First-principles data

* PtSc6Te2 in P-62m, (10-10) surface plane, slab thickness = 6.7 Å: LDA vacuum work function 2.8 eV
* Pt2TaSi3, slab model of the (010) surface, film thickness ~9 Å, plane indexed on the ordered lattice, Ti replacing the outermost Ta atoms: mBEEF vacuum work function 4.1 eV